Crystal	Space group	Case	Theory	Remark	Result
Be_In in free-standing monolayer InSe	-	-	hybrid DFT (HSE06)	such sites, shapes and spins missed their lab check	M_tot (spin only, q = +1) 0.0 μ_B; nearest-neighbour Be–Se distance in charge state +1 2.15 angstrom; net atomic charge of Be from Bader analysis, charge state +1 1.62 e; M_tot (spin only, q = 0) 1 μ_B; nearest-neighbour Be–Se distance in charge state 0 2.20 angstrom; net atomic charge of Be from Bader analysis, charge state 0 1.53 e
tungstenite (WS2)	P6_3/mmc	interstitial aluminum	hybrid DFT (HSE06)	a lower state may be missing; a charge may not be stable; this method missed its lab check	triple donor level (3+/2+) above Ev 0.02 eV; triple donor level (3+/2+) below Ec 1.57 eV
Ti(N(CH3)2)2(NH2)Cp adsorbed on N/Ti-terminated TiN(100)	-	-	rev-vdW-DF2	some starts fell apart, so it may be short-lived	longest C–C bond in the adsorbed species 1.46 angstrom
Si3H8_ads → SiH3SiH2_ads + SiH3_ads on the Ni/Si-terminated (111) face of NiSi (areal density of preadsorbed Si = 2.6 nm⁻²)	-	lateral cell area: 1.16 nm²	RPBE//rev-vdW-DF2	DFT didn't follow the whole path; the reactant is unbound in this method, so this means little	forward barrier Ea,fwd, referenced to the adsorbed reactant 1.07 eV
monoclinic HfO2	P21/c	vacancy of O next to interstitial H, charge -2, spin 1/2, on the O site with 4 Hf at a mean 2.20 Å, about C1 symmetry, nucleus: Hf with 6 O at 2.09 to 2.27 Å, with the most spin	hybrid DFT (HSE06)	-	∫(ρ↑ − ρ↓) dV over the atom's Voronoi cell 0.246 electrons; atomic s spin population ρs (PAW sphere) 0.001 electrons; integrated p spin density inside the atomic PAW sphere 0.003 electrons; Nd↑ − Nd↓ in the atom's PAW sphere 0.176 electrons
CH2C* → CHC* + H* on the Si-terminated TaSi2(10-12) surface	-	-	rev-vdW-DF2	the surface itself rearranges	breaking C-H bond distance at the TS 1.58 angstrom; absolute value of the transition-state imaginary frequency, frozen slab 974 1/cm; Bader charge on the adsorbate in the transition state (net) -1.48 e; ΔZPE‡ (forward) -0.19 eV
dried amorphous SiO2 with 1.4 × 10¹⁴ free OH/cm² and strained, exposed surface Si	-	reaction SiCl4 → SiCl3* + Cl* (opening one of the surface's Si-O bonds), surface cell area 1.45 nm², p = 10 Pa	transition-state theory on r²SCAN+rVV10	this method missed its lab check on sticking probabilities; one patch of a glass that a learned potential made; the slab has a lower form	Arrhenius Ea of the reaction from the adsorbed state at 250 °C 0.64 eV; log10 of the prefactor of the reaction from the adsorbed state in s⁻¹ at 250 °C 11.7; log10 of the rate constant from the adsorbed state in s⁻¹ at 250 °C 5.6; log10 of the reverse rate constant in s⁻¹ at 250 °C -1.8; log10 of the site-normalized forward reaction rate in s⁻¹ at 250 °C, treating the reaction as irreversible -1.7
regular carbon-carbon bond close to the polar-face 4H-SiC/SiO2 interface in model 4	-	1.1 Å into the 4H-SiC from interface 1, the Si face, (0001), of 4H-SiC against SiO2, at a site bonded to 1 C + 3 Si	HISS	one site in one model; one charge is only metastable; the defect moves or rebonds away from this site; the same calculation in HSE06 missed its lab check	Fermi level above the 4H-SiC VBM at which charge states +1 and 0 have equal formation energy -0.63 eV
Si0.5Ge0.5(100)-(2×1), with one F on each dimer atom	-	etch step (*Si)GeF3 + F2(g) → *SiF + GeF4(g) (F2 breaking the last Ge-Si back bond; once the site has reacted with 2 F2), at a site where one Ge atom starts bonded to F at 1.70, F at 1.74, F at 1.75, Si at 2.38 Å, 1.22 nm² cell	r²SCAN+rVV10	one random arrangement of the alloy	bond length of the newly formed Si–F bond in the product state 1.61 angstrom
amorphous 3:1:1 indium-gallium-zinc oxide	-	In atom (with a share of the trapped electrons; neighbours O at 2.12, 2.16, 2.33 and 2.39 Å; nearest metal Ga at 2.64 Å; 2.3 Å from the defect) at an O vacancy holding one H (charge -1; as H on metal; the missing O was bonded to 2 In and 2 Zn; nearest metals Zn at 2.0 Å, In at 2.3 Å, In at 2.4 Å, Ga at 2.5 Å and Zn at 2.6 Å)	DFT (r2SCAN)	a learned potential made the glass; it may ionize in a larger cell; metals trap two of the electrons, and in HSE06 such forms are almost never as stable as charge +1	sphere-projected s population difference for the same atom (defective minus defect-free) 0.17
non-crystalline Ga2O3	-	O atom (of those within 4 Å) whose 1s level changes most at an O vacancy holding one H (charge -1; with two electrons trapped on metals)	DFT (r2SCAN)	such values missed their lab check; a learned potential made the glass; some sites include a lasting rearrangement of the glass; most sites are probably less stable than at charge +1	average absolute ¹⁷O quadrupole coupling constant C_Q for 12 sites 5.11 MHz; smallest absolute ¹⁷O quadrupole coupling constant C_Q among 12 sites 2.99 MHz; maximum magnitude of the ¹⁷O quadrupolar coupling constant C_Q over 12 sites 7.38 MHz; site-to-site variation in the absolute ¹⁷O quadrupole coupling constant C_Q (1σ, 12 sites) 1.13 MHz
am-Al2O3 with a surface OH concentration of 7.2 per nm²	-	C atom (bonded to 3 H and C) of intact adsorbed EtCOOH, coverage = 0.90/nm2	PBEsol ΔSCF on r²SCAN+rVV10 geometries	not checked against measurements; one small patch, and a learned potential made the glass; the surface is metastable, as it has a lower form	core-level C 1s binding-energy shift (relative to C bonded to 3 H and C in gaseous EtCOOH) -0.46 eV
an O vacancy near the interface of amorphous Al2O3 on amorphous InGaZn4O7	-	1.0 Å into the amorphous InGaZn4O7 from interface 1, at a site bonded to 1 Al + 2 Ga + 1 Zn	hybrid DFT (HSE06)	one site in one model; one charge is only metastable; the glass itself may hold the carrier; not converged with the cell's size; a lower structure may be missing; this method missed its lab check; includes rebonding	vertical trap level ET − EV(a-InGaZn4O7) for charge +1 → +2 0.81 eV; reorganisation energy released in charge state +2 after vertical charge transition from +1 2.40 eV; mass-weighted atomic displacement on charge capture or emission, ΔQ (+2/+1) 17.0 amu^½ Å
the reaction BN* → B* + N* on Al/Rh-terminated RhAl(110)	-	-	r²SCAN+rVV10//rev-vdW-DF2	the same calculation in rev-vdW-DF2 missed its lab check	forward barrier Ea,fwd, referenced to the adsorbed reactant 1.90 eV
amorphous In-Zn oxide (In:Zn = 1:1)	-	Zn atom (bonded to 5 O; 2.77 Å from the defect) at interstitial H (charge -1; as a hydroxyl; nearest metals In at 2.3 Å, In at 2.7 Å, Zn at 2.8 Å, In at 2.8 Å and Zn at 3.0 Å)	DFT (r2SCAN)	such values missed their lab check; a learned potential made the glass; it may ionize in a larger cell; metals trap two of the electrons, and in HSE06 such forms are almost never as stable as charge +1; includes a lasting rearrangement of the glass	electric quadrupole interaction constant C_Q(⁶⁷Zn) -10.7 MHz; EFG asymmetry parameter η 0.67
wurtzite Al0.83Sc0.17N with 4.17% Gd on the cation sublattice	-	zero stress, single Al38Sc8Gd2N48 SQS, monodomain state	DFT (r2SCAN)	not checked against measurements	second-order elastic constant C11 328 GPa; second-order elastic constant C12 140 GPa; second-order elastic constant C13 122 GPa; second-order elastic constant C33 278 GPa; second-order elastic constant C44 100 GPa
non-crystalline Al2O3 on the (-201) plane of beta-phase Ga2O3	-	O atom (bonded to 4 Al at 1.92 to 1.98 Å; 3.5 Å into the amorphous Al2O3 from the interface) in a stack	HSE06 ΔSCF	atoms' shifts narrowly missed their lab check; one small model of the interface; the glass has partly ordered; includes this model's interface dipole	O 1s binding energy shift with respect to the average peak position within the β-Ga2O3 -0.53 eV
CH3NH(ads) → CH2NH(ads) + H(ads) on the Ru(10-11) surface	-	-	r²SCAN+rVV10//rev-vdW-DF2	not checked against measurements	ΔE_rxn (species adsorbed separately) -0.65 eV
intermetallic Zr2Al3	Fdd2	after r2SCAN structural relaxation, unit cell with c < a < b	HSE06 + Boltzmann transport with a constant mean free path	not checked against measurements	transverse ordinary magnetoresistance Δρ/ρ0 (three-axis mean, B × mean free path = 100 T·nm) 1.4 %; transverse ordinary magnetoresistance Δρ/ρ0 (three-axis mean, B × mean free path = 1000 T·nm) 42 %; three-axis-averaged longitudinal orbital magnetoresistance at Bλ = 100 T·nm 0.48 %; three-axis-averaged longitudinal orbital magnetoresistance at Bλ = 1000 T·nm 15 %
adlayer of atomic Si on Si-terminated C49-TiSi2(021) (axes a < c < b)	-	lateral cell area: 1.36 nm²	rev-vdW-DF2	lies above a mixture of thinner and denser layers in rev-vdW-DF2	surface work function at 5.9 adsorbates/nm² 4.96 eV; Bader net charge per adsorbed species (mean) at 5.9/nm² -0.02 e; surface work function at 7.4 adsorbates/nm² 4.96 eV; Bader net charge per adsorbed species (mean) at 7.4/nm² -0.06 e; surface work function at 9.6 adsorbates/nm² 4.77 eV; Bader net charge per adsorbed species (mean) at 9.6/nm² -0.07 e
amorphous In-Ga oxide (In:Ga = 2:1)	-	O atom (bonded to 4 In; 3.77 Å from the defect) at an O vacancy (charge +2; the missing O was bonded to 2 In and 1 Ga; nearest metals Ga at 1.8 Å, In at 2.5 Å, In at 2.6 Å, In at 2.9 Å and In at 3.4 Å)	DFT (r2SCAN)	not checked against measurements; a learned potential made the glass; includes a lasting rearrangement of the glass; without the cell's charged background, about 0.2 eV higher per unit of positive charge; with the core hole its sign may differ	initial-state O 1s core-level binding energy shift relative to the O average in the defect-free film -0.04 eV; ΔEB(O 1s, initial state) with respect to the same site in the defect-free cell 0.00 eV
non-crystalline SiOCN with 11 atom % H (represented by Si40O40N18C10H14)	-	one HF molecule, bottleneck of one cell, d(center–nearest atom) = 2.74 Å in the unperturbed host, guest–host d_min = 2.33 Å for H···O	transition-state theory on r²SCAN+rVV10	not checked against measurements; the glass is a bond-switching model; may hold only below about 10^0 Pa; for the intact gas, which may also react with the glass; uncertain by an order of magnitude or more; a real film may be far more permeable	base-10 logarithm of the gas permeability of that cell in mol/(m·s·Pa) at 25 °C in the dilute limit -8.7
hydrolytic cleavage by liquid water of the Si–O bond in Si(NHSiH3)(OSiH3)(OH)-OSiH3 (a molecular model of SiO_xN_y)	-	extra explicit H2O: 3, medium: pure water, mechanism: associative	LC-ωPBE-D3(BJ)/SMD//B3LYP-D4	this method missed its lab check	complexation free energy at 25 °C (reactant complex minus separated reactants) 13.7 kJ/mol; relative Gibbs energy of intermediate 1 (adduct, 25 °C, separated reactants = 0) 47.2 kJ/mol; ΔG(separated reactants → adduct Int2) at 25 °C 81.0 kJ/mol; ΔG(INT3, adduct) vs. separated reactants at 25 °C 73.8 kJ/mol; free energy of the product complex with respect to the isolated reactants at 25 °C 29.7 kJ/mol
the gas-phase dissociation SiH2(NCO) → SiH2 + NCO	-	-	CCSD(T)//ωB97X-D3(BJ)	not checked against measurements	BDE at 0 K 3.96 eV